compound; functional; remark; total Fermi surface area, summed over both spins [Å⁻²]; mean Fermi velocity v_F [×10⁵ m/s]; Fermi-level DOS per atom [states/(eV atom)]
C49 TiSi2; RPBE; not checked against measurements; 12.9; 4.73; 0.265